Calculated properties

* orthorhombic Ni<sub>2</sub>SbAs [Pbcm, No. 57]: DFT (r2SCAN) absorption cross section per unit volume of a small sphere in water from 400 to 700 nm 21 μm²/μm³, absorption cross section per unit volume of a small sphere in water from 700 to 1350 nm 4.3 μm²/μm³
* RhAu2Zn5 [I4/mmm]: DFT (r2SCAN) absorption cross section per unit volume of a small sphere in water from 400 to 700 nm 20 μm²/μm³, absorption cross section per unit volume of a small sphere in water from 700 to 1350 nm 4.0 μm²/μm³
* hexagonal BaMg<sub>2</sub>In<sub>3</sub> [P6<sub>3</sub>/mmc, No. 194]: DFT (r2SCAN) absorption cross section per unit volume of a small sphere in water from 400 to 700 nm 17 μm²/μm³, absorption cross section per unit volume of a small sphere in water from 700 to 1350 nm 3.7 μm²/μm³
* rhombohedral ZnSnBiSb [R3m, No. 160]: r²SCAN+rVV10 absorption cross section per unit volume of a small sphere in water from 400 to 700 nm 8.3 μm²/μm³, absorption cross section per unit volume of a small sphere in water from 700 to 1350 nm 5.0 μm²/μm³
* monoclinic La<sub>8</sub>Cu<sub>2</sub>Zn [C2/m, No. 12]: DFT (r2SCAN) absorption cross section per unit volume of a small sphere in water from 400 to 700 nm 17 μm²/μm³, absorption cross section per unit volume of a small sphere in water from 700 to 1350 nm 3.7 μm²/μm³
* tetragonal WPd<sub>2</sub>Cu [P4/mmm, No. 123]: DFT (r2SCAN) absorption cross section per unit volume of a small sphere in water from 400 to 700 nm 11 μm²/μm³, absorption cross section per unit volume of a small sphere in water from 700 to 1350 nm 4.3 μm²/μm³
* tetragonal SrPtZnGa<sub>2</sub> [I-4m2, No. 119]: DFT (r2SCAN) absorption cross section per unit volume of a small sphere in water from 400 to 700 nm 29 μm²/μm³, absorption cross section per unit volume of a small sphere in water from 700 to 1350 nm 5.5 μm²/μm³
* tetragonal Mg<sub>5</sub>Zn<sub>4</sub>Al<sub>4</sub> [I4/m, No. 87]: DFT (r2SCAN) absorption cross section per unit volume of a small sphere in water from 400 to 700 nm 6.1 μm²/μm³, absorption cross section per unit volume of a small sphere in water from 700 to 1350 nm 1.8 μm²/μm³
* tetragonal Hf<sub>3</sub>ZrPd<sub>2</sub> [P4mm, No. 99]: DFT (r2SCAN) absorption cross section per unit volume of a small sphere in water from 400 to 700 nm 14 μm²/μm³, absorption cross section per unit volume of a small sphere in water from 700 to 1350 nm 4.5 μm²/μm³
* orthorhombic Ba<sub>3</sub>In<sub>2</sub>Si<sub>3</sub> [Cmcm, No. 63]: DFT (r2SCAN) absorption cross section per unit volume of a small sphere in water from 400 to 700 nm 10 μm²/μm³, absorption cross section per unit volume of a small sphere in water from 700 to 1350 nm 3.6 μm²/μm³
* tetragonal LaAuGa<sub>3</sub> [I4mm, No. 107]: DFT (r2SCAN) absorption cross section per unit volume of a small sphere in water from 400 to 700 nm 13 μm²/μm³, absorption cross section per unit volume of a small sphere in water from 700 to 1350 nm 4.3 μm²/μm³
* monoclinic Y<sub>3</sub>Pt<sub>3</sub>Al<sub>8</sub> [C2/m, No. 12]: DFT (r2SCAN) absorption cross section per unit volume of a small sphere in water from 400 to 700 nm 15 μm²/μm³, absorption cross section per unit volume of a small sphere in water from 700 to 1350 nm 4.5 μm²/μm³
* ErPdAl [Pnma]: DFT (r2SCAN) absorption cross section per unit volume of a small sphere in water from 400 to 700 nm 20 μm²/μm³, absorption cross section per unit volume of a small sphere in water from 700 to 1350 nm 4.5 μm²/μm³
* orthorhombic MnCr<sub>2</sub>IrO<sub>8</sub> [Cmmm, No. 65]: r²SCAN+U absorption cross section per unit volume of a small sphere in water from 400 to 700 nm 14 μm²/μm³, absorption cross section per unit volume of a small sphere in water from 700 to 1350 nm 7.0 μm²/μm³
* tetragonal LaYAu<sub>2</sub> [P4/mmm, No. 123]: DFT (r2SCAN) absorption cross section per unit volume of a small sphere in water from 400 to 700 nm 30 μm²/μm³, absorption cross section per unit volume of a small sphere in water from 700 to 1350 nm 6.9 μm²/μm³
* tetragonal CrCo<sub>2</sub>Ru [P4/mmm, No. 123]: DFT (r2SCAN) absorption cross section per unit volume of a small sphere in water from 400 to 700 nm 7.5 μm²/μm³, absorption cross section per unit volume of a small sphere in water from 700 to 1350 nm 3.1 μm²/μm³
* SrMg3Al [P21/m]: DFT (r2SCAN) absorption cross section per unit volume of a small sphere in water from 400 to 700 nm 14 μm²/μm³, absorption cross section per unit volume of a small sphere in water from 700 to 1350 nm 4.9 μm²/μm³
* tetragonal MgRu<sub>3</sub>Si<sub>2</sub> [P4/mmm, No. 123]: DFT (r2SCAN) absorption cross section per unit volume of a small sphere in water from 400 to 700 nm 15 μm²/μm³, absorption cross section per unit volume of a small sphere in water from 700 to 1350 nm 10 μm²/μm³
* tetragonal Ba<sub>2</sub>PdAg<sub>3</sub>In<sub>4</sub> [P-4m2, No. 115]: DFT (r2SCAN) absorption cross section per unit volume of a small sphere in water from 400 to 700 nm 33 μm²/μm³, absorption cross section per unit volume of a small sphere in water from 700 to 1350 nm 4.4 μm²/μm³
* hexagonal Yb<sub>5</sub>Pt<sub>3</sub> [P6<sub>3</sub>/mcm, No. 193]: DFT (r2SCAN) absorption cross section per unit volume of a small sphere in water from 400 to 700 nm 20 μm²/μm³, absorption cross section per unit volume of a small sphere in water from 700 to 1350 nm 5.1 μm²/μm³
* Ag6Au2Ga [C2/m]: DFT (r2SCAN) absorption cross section per unit volume of a small sphere in water from 400 to 700 nm 27 μm²/μm³, absorption cross section per unit volume of a small sphere in water from 700 to 1350 nm 2.2 μm²/μm³
* tetragonal TiIrPt<sub>2</sub> [P4/mmm, No. 123]: DFT (r2SCAN) absorption cross section per unit volume of a small sphere in water from 400 to 700 nm 5.9 μm²/μm³, absorption cross section per unit volume of a small sphere in water from 700 to 1350 nm 2.7 μm²/μm³
* orthorhombic Y<sub>2</sub>Rh<sub>2</sub>Sb [Immm, No. 71]: DFT (r2SCAN) absorption cross section per unit volume of a small sphere in water from 400 to 700 nm 14 μm²/μm³, absorption cross section per unit volume of a small sphere in water from 700 to 1350 nm 6.6 μm²/μm³
* NaPd6Si4 [P-6m2]: DFT (r2SCAN) absorption cross section per unit volume of a small sphere in water from 400 to 700 nm 17 μm²/μm³, absorption cross section per unit volume of a small sphere in water from 700 to 1350 nm 5.2 μm²/μm³